monoclinic Nb5GaSn2 (space group C2/c), neutral tin vacancy, vs. pure elements, 32 atoms/cell by PET-OMat-S (machine-learned potential) => defect formation energy 3.07 eV
rhombohedral Co3AgCu3 (space group R3m) by DFT-PBEsol => E_form 0.14 eV per atom